{"compound": "La₈As₃Se₅", "space_group": "R3̄m", "method": "r2SCAN+rVV10", "closest La–As contact distance [angstrom]": 3.02, "closest La–Se contact distance [angstrom]": 3.06}